Computed values

Q: What does r²SCAN ΔSCF on HSE06+D3(BJ) geometries give for a Hf atom (bonded to 6 O at 1.93 to 2.41 Å; 2.5 Å from the defect's centre; 6.1 Å into the amorphous HfO2 from the interface) at an O vacancy (charge +2; 4.2 Å into the amorphous HfO2 from the interface) in a stack of single-layer WS2 with an amorphous HfO2 overlayer (remark: atoms' shifts narrowly missed their lab check; one small model of the interface; the frozen core made Hf's shifts 21% too large in test molecules)?
A: The Hf 4f core-level shift relative to the same atom in the defect-free structure is 0.73 eV.

Task: estimate the DD-r²SCAN result for vanadium incorporated on the Si sublattice in sinoite (disilicon dinitride oxide) (net spin 1 μB at charge 0 and 2 μB at charge -1) (remark: such values missed their lab check).
Answer: vertical optical emission energy, conduction band to defect, charge 0 before capture 3.28 eV, vertical photoionization energy for electron emission from charge state -1 5.31 eV, vertical emission energy for recombination of a valence band hole with the defect in charge state -1 2.73 eV and vertical hole photoionization energy of the defect in charge state 0 4.77 eV

Task: estimate the r²SCAN ΔSCF on r²SCAN+rVV10 geometries result for a C atom (in C4H10Ga; bonded to 3 H and C; one of 2 alike) of reacted GaEt3 (split into C4H10Ga (on O) and C2H5CuO (with CuO from the slab, with no bond to the surface)) on clean (111) surface of Cu2O (coverage 0.81 per nm²) (remark: its lab check passed, but had no case like this; another termination may be more stable; the surface is metastable, as it has a lower form; includes a rearrangement of the slab; other products may be lower).
Answer: C 1s binding energy (referenced to the vacuum level of the adsorbate-free surface, calibrated to one measured line) 289.53 eV

Q: What does rev-vdW-DF2 give for the reaction Co(tmeda)Cl2* → Co(CH3N(CH2)CH2CH2N(CH3)CH3)Cl2* + H* on Si-terminated CoSi2(111) precovered with 2.7 N(CH3)2 per nm² (1.49 nm² cell, tmeda: tetramethylethylenediamine) (remark: this method missed its lab check on clean surfaces' barriers; the clean surface was searched harder than the layer; it binds differently on the clean surface; further bonds break past the saddle)?
A: The change in apparent activation energy relative to the clean surface, both measured from the gas phase is 1.20 eV.

Q: What does rev-vdW-DF2//r²SCAN+rVV10 give for the reaction N(surface) + 3/2 F2(g) → 3 F(surface) + 1/2 N2(g) on GaN(0001) with a 3/4 ratio of F to top-layer Ga, after replacement of 5.7 N per nm² with 3 F per N (1.05 nm² cell) (remark: not checked against measurements; a rebuilt layer, which a real surface needn't reach; the polar slab has an unscreened field)?
A: The avg. reaction energy, zero to current coverage is -9.29 eV.

Task: estimate the RPBE on rescaled r²SCAN geometries result for Ar trapped at a vacancy of Ni in Ni2Si [Pnma] (the lowest of the inequivalent Ni sites, Ar next to 10 Ni and 6 Si, including the vacancy's formation, Ar taken from Ar gas, removed Ni referred to the pure element) (remark: not checked against measurements).
Answer: dissolution energy neglecting zero-point vibrations 8.82 eV and E_sol incl. r2SCAN ZPE 8.86 eV

Task: estimate the ωB97M-V/SMD//B3LYP-D4 result for the aqueous cleavage of the Si-C bond of SiF3-CH=CH2 (a cluster model of a low-k film, as made or after a plasma) by water (3 further explicit waters, in pure water, associative path) (remark: this method missed its lab check; the change with temperature is unreliable).
Answer: ΔG‡(80 °C, largest rise from reactants or any earlier minimum) 127.2 kJ/mol, base-10 logarithm of the per-bond Eyring rate (s⁻¹) in neat water at 80 °C -6.0, ΔG‡(160 °C, largest rise from reactants or any earlier minimum) 140.9 kJ/mol and base-10 logarithm of the per-bond Eyring rate (s⁻¹) in neat water at 160 °C -4.0

Q: What does r²SCAN+rVV10 give for the band of the Ga-O stretch of OH bonded to Ga (one mode per cell) at the reacting site before the step O-SiH3* + H2O → O-SiH2(OH)* + H2 (earlier: SiH3(NiPr2) binds at O-H and loses NiPr2 as HNiPr2) on amorphous InGaZnO4 surface with 6.9 OH groups per nm² (1.2 nm² cell) (remark: such values missed their lab check in r2SCAN+rVV10; one small patch, and a learned potential made the glass)?
A: The harmonic frequency is 621 cm-1.

Q: What does RPBE//rev-vdW-DF2 give for the reaction Ir(acac)3(g) + 9/2 O2(g) → Ir(s) + 15 CO(g) + 21/2 H2(g) (acac: acetylacetonate) (remark: this method missed its lab check, putting depositions too far uphill)?
A: The ZPE-uncorrected reaction energy (electronic energies only) is -0.69 eV, the free energy of reaction, ΔGr, at 200 °C and a partial pressure of 1 bar for each gas is -17.45 eV, the free energy of reaction, ΔGr, at 300 °C and a partial pressure of 1 bar for each gas is -20.33 eV and the free energy of reaction, ΔGr, at 400 °C and a partial pressure of 1 bar for each gas is -23.22 eV.

Task: estimate the r²SCAN+rVV10//rev-vdW-DF2 result for splitting of CH3NCH* into CH3N* + CH* on the mixed silicon/titanium-terminated Ti5Si3(0001) surface (remark: not checked against measurements; run without spin, with rev-vdW-DF2's change with spin added; the program warned about an electronic state).
Answer: ΔE_rxn (species adsorbed separately) -1.23 eV

Q: What does r²SCAN with HSE06 band edges + a hydrogenic model with r²SCAN's band mass give for Se(P) in zinc-blende aluminum phosphide [F-43m] (remark: this method missed its lab check)?
A: The (+1/0) thermodynamic transition level above the valence band edge is 2.23 eV and the (+1/0) thermodynamic transition level below the conduction band edge is 0.05 eV.

Task: estimate the HSE06 on r²SCAN geometries result for a Zn atom (bonded to 4 O; 3.47 Å from the defect) at interstitial H (charge +1; as a hydroxyl; nearest metals In at 2.6 Å, Zn at 2.7 Å, In at 2.8 Å, Zn at 2.9 Å and In at 3.0 Å) in amorphous In-Ga-Zn-O (In:Ga:Zn = 1:2:1) (remark: such values missed their lab check; a learned potential made the glass).
Answer: ⁶⁷Zn quadrupole coupling C_Q (eQV_zz/h) -26.0 MHz

Task: estimate the LAK on r²SCAN geometries result for an O atom (bonded to 4 In; 2.98 Å from the defect) at an O vacancy (charge 0; the missing O was bonded to 4 In; nearest metals In at 1.8 Å, In at 2.0 Å, In at 2.4 Å, In at 2.6 Å and In at 3.3 Å) in indium gallium oxide (amorphous, 3 In per 1 Ga) (remark: such values missed their lab check; a learned potential made the glass; it may ionize in a larger cell).
Answer: C_Q(¹⁷O) -2.26 MHz

Q: What does r²SCAN+rVV10 give for the band of the Mo-O stretch of O bonded to two Cu and Mo (one mode per cell) at the reacting site after the step MoO2Cl2 → MoO2Cl* + Cl* on clean (100) surface of copper (1.0 nm² cell) (remark: such values missed their lab check in r2SCAN+rVV10; the product may have lower forms)?
A: The harmonic frequency is 740 cm-1.

Q: What does BEEF-vdW on rescaled rev-vdW-DF2 geometries give for N migration (inward) at Al3Ta(110) (Al termination) (1.4 N atoms/nm², from its most stable site up to 2.15 Å deep to that 2.15 to 5 Å deep) (remark: not checked against measurements)?
A: The ZPE-uncorrected overall barrier is 1.18 eV.

Q: What does r²SCAN+rVV10 give for Pd at the coincidence interface of Cu(111) with two sheets of graphene (one solute atom per 0.66 nm², matched at 12:13 surface cells, rotated by 16.1°, graphene strained by -1.5% and -1.5%) (remark: not checked against measurements; an idealized interface, with no sites tried inside the graphene)?
A: The free-surface segregation energy from a substitutional site in bulk Cu (negative if bound) (solute on the graphene fracture surface) is 3.30 eV.

Q: What does LAK on r²SCAN geometries give for a Zn atom (bonded to 5 O; 2.56 Å from the defect) at interstitial H (charge +1; as a hydroxyl; nearest metals Zn at 2.3 Å, Zn at 2.3 Å, Zn at 2.6 Å, In at 2.6 Å and In at 2.8 Å) in amorphous In-Zn oxide (In:Zn = 1:1) (remark: such values missed their lab check; a learned potential made the glass)?
A: The ⁶⁷Zn quadrupole coupling C_Q (eQV_zz/h) is 24.2 MHz.

Q: What does B3LYP-D4/C-PCM give for the second intermediate in the aqueous cleavage of the Ta-O bond of TaO(OH)2-OTaO(OH)2 (a cluster model of Ta2O5) by H3PO4 (1 further explicit water, etchant at 1 mol/L, a path on which the metal first binds the new group; at this point: with the bond whole and a new group other than water on the metal)?
A: The Ta–O distance to the leaving group is 2.042 Å.

Task: estimate the r²SCAN result for a near-interface Ge dangling bond with three Ge back-bonds at GeO2/Ge(001) (0.9 Å into the Ge from interface 1, total charge 0, reaction: Ge-Cl + H2O → Ge-OH + HCl) (remark: one path at one site in one model; the products have a lower arrangement; not checked against measurements).
Answer: final-state energy minus the summed energies of the separate neutral passivated site and gas-phase H2O molecule 0.49 eV

Q: What does ωB97X-D3(BJ) give for the bimolecular gas-phase exchange TiHCl3 + AlH3 → TiH2Cl2 + AlH2Cl?
A: The length of the newly formed Ti–H bond in the first product is 1.67 Å, the Mayer bond order of the new Ti-H bond in the first product is 0.97, the Hirshfeld stockholder charge on the first product's titanium atom is 0.48 e, the interatomic distance R(Al-Cl) of the newly created bond in the second product is 2.10 Å, the Al-Cl Mayer BO (bond formed, product 2) is 1.18 and the Hirshfeld atomic charge of Al in the second reaction product is 0.52 e.

Task: estimate the r²SCAN result for an O atom (bonded to 1 In and 2 Ga; 3.61 Å from the defect) at interstitial H (charge -1; as a hydroxyl; nearest metals Ga at 2.5 Å, In at 2.6 Å, In at 2.7 Å, In at 3.0 Å and In at 3.2 Å) in amorphous In-Ga-Zn-O (In:Ga:Zn = 2:3:1) (remark: such values missed their lab check; a learned potential made the glass; it may ionize in a larger cell; metals trap two of the electrons, and in HSE06 such forms are almost never as stable as charge +1).
Answer: C_Q(¹⁷O) 5.71 MHz and electric field gradient asymmetry parameter 0.19

Q: What does r²SCAN+rVV10 give for one adsorbed platinum atom on a dimerized Ge(100)-(2×1) surface whose dimer atoms each carry a single hydrogen atom (remark: this method missed its lab check on metal adatoms; a lower site may have been missed; the adatom is metastable, as it's lower once it enters or rearranges the surface; it has partly or wholly broken a bond of the surface)?
A: The adatom adsorption energy, E_ads = E(slab+atom) − E(slab) − E(atom) is -4.651 eV.

Q: What does r²SCAN+rVV10 give for the etch step F2(g) → F (on a further Ge) + F (on the site's own Ge), with none of the surface's bonds parted, though Si-Ge is stretched to 2.9 Å (the first reaction of F2 near the Ge-Si dimer bond of (*Ge)2(*SiF)GeF) on Si0.5Ge0.5(100)-2×1 capped with one F per dimer atom (1.22 nm² cell) (remark: not checked against measurements; a structure isn't fully relaxed; its electronic state is in doubt; one random arrangement of the alloy)?
A: The reaction energy from the separated reactants to the product is -4.27 eV.

Q: What does rev-vdW-DF2 give for the reaction Ru(PhEt)(chd)* + O* → Ru(cyclo[C(CH2CH2)CHCHCHCHCH])(chd)* + OH* on Ru(10-15) precovered with 5.9 O per nm² (1.69 nm² cell, PhEt: ethylbenzene, chd: 1,3-cyclohexadiene) (remark: this method missed its lab check on clean surfaces' barriers; a bond is so stretched that an adsorbate may be little more than its pieces; the layer rearranges into a higher form than its reference, and a lower one may exist; the barrier may be far too high, as the path may not begin at the reactant's lowest pose; the search may have missed a lower arrangement of the layer)?
A: The E_act vs. separately adsorbed reactants is 2.33 eV.

Q: What does optB88-vdW//rev-vdW-DF2 give for AlCl3(ads) → AlCl2(ads) + Cl(ads) on Al3Ti(110) (Al termination, Br precoverage 8.6 nm⁻²) (1.4 nm² cell) (remark: the same calculation in rev-vdW-DF2 missed its lab check on clean surfaces' barriers; the surface itself rearranges; the layer has a lower arrangement that the search missed; the layer rearranges into a higher form than its reference, and a lower one may exist; may include a further rebuilding of the surface; only an estimate, as no saddle converged)?
A: The forward barrier Ea,fwd, referenced to the adsorbed reactant is 1.04 eV.

Q: What does r²SCAN give for interstitial-type O defect near the boundary of non-crystalline HfO2 on non-crystalline In3GaZn2O8 (5.1 Å into the amorphous HfO2 from interface 1, bonded to 3 Hf + 1 O at charge +2, bonded to 3 Hf at charge -2) (remark: one site in one model; the glass itself may hold the carrier; includes a wider rearrangement of the stack; the defect moves or rebonds away from this site; the same calculation in HSE06 missed its lab check)?
A: The ε(0/-2) − E_VBM, a-In3GaZn2O8 is 0.22 eV.

Q: What does LDA give for Mg/Sn co-doped zinc-blende GaN (12.5% Mg and 12.5% Sn, as fractions of cation sites) (stress-free, one quasi-random Ga36Mg6Sn6N48 cell) (remark: not checked against measurements)?
A: The energy referenced to the wurtzite polymorph is -4.6 meV per formula unit.

Task: estimate the transition-state theory on RPBE//r²SCAN+rVV10 result for the reaction Ge2H6(g) → GeH3* + GeH3* (dissociative adsorption; GeH3 goes to the Ge atom and GeH3 to the Sn atom) at neighbouring atoms of two dimers in one row (bare Ge and bare Sn) on otherwise H-covered Ge(001)-2×1 (2.56 nm² cell) (remark: r2SCAN+rVV10 missed its lab check on barriers; a lower path may exist).
Answer: lg(r/s⁻¹) per free surface site, gas → TS, 1 Torr, 300 °C -9.5, lg(r/s⁻¹) per free surface site, gas → TS, 1 Torr, 400 °C -7.9 and lg(r/s⁻¹) per free surface site, gas → TS, 1 Torr, 500 °C -6.7

Q: What does r²SCAN ΔSCF on r²SCAN+rVV10 geometries give for a surface O atom (bonded to 3 Hf, and to Hf of the adsorbate; 1.2 Å below the adsorbate-free surface's top heavy atom) beside intact adsorbed HfCl4 on hydroxylated (-111) facet of m-HfO2 bearing 2.3 terminal and 2.3 bridging OH groups plus 2.3 adsorbed H2O per nm² (coverage 0.76 per nm²) (remark: its lab check passed, but had no case like this; a bond of the surface opens)?
A: The O 1s binding energy (referenced to the vacuum level of the adsorbate-free surface, calibrated to one measured line) is 535.32 eV, the O 1s binding energy shift relative to the substrate peak is 0.58 eV, the O 1s CLS in the initial-state approximation, relative to the substrate peak is 0.64 eV and the final-state component of the O 1s CLS (referenced to the substrate line) is -0.06 eV.

Task: estimate the r²SCAN ΔSCF on r²SCAN+rVV10 geometries result for a Cl atom (bonded to Mo; one of 2 alike) of intact adsorbed MoO2Cl2 on MgO(111) after surface hydroxylation, with 13.1 OH/nm² in bridging positions (coverage 1.09 per nm²) (remark: not checked against measurements; a bond of the surface opens).
Answer: ΔBE_initial(Cl 2p3/2) vs. Cl bonded to Mo in MoO2Cl2(g) -3.66 eV

Task: estimate the r²SCAN+rVV10//rev-vdW-DF2 result for SiHCl3(ads) → SiHCl2(ads) + Cl(ads) on NbSi2(10-12) (Si termination, Br precoverage 6.5 nm⁻²) (1.53 nm² cell) (remark: the same calculation in rev-vdW-DF2 missed its lab check on clean surfaces' barriers; the surface itself rearranges; the layer rearranges into a higher form than its reference, and a lower one may exist; the clean surface's value is doubtful; it binds differently on the clean surface).
Answer: change in apparent activation energy relative to the clean surface, both measured from the gas phase 3.01 eV

Q: What does HSE06 give for the (O(N) + Sc(Al)) complex in wurtzite aluminum nitride (charge 0, spin 1/2, about C1 symmetry, nucleus: N with 4 Al at 1.87 to 1.90 Å, 3.6 Å from the atom with the most spin)?
A: The ¹⁴N HFC principal value Aii (lowest in magnitude) is 24.5 MHz, the intermediate-magnitude principal value of the ¹⁴N hyperfine tensor is 24.7 MHz, the principal ¹⁴N hyperfine coupling constant of largest magnitude is 29.6 MHz and the core-polarization correction to the ¹⁴N Fermi-contact hyperfine coupling is -1.05 MHz.